Calculated properties

- VTa5N10 (Amm2, orthorhombic): PBEsol (remark: doubtful: the cell and its end members may not have kept one structure) energy of mixing from Ta3N5 and V3N5 in the Cmcm structure 38.42 meV/atom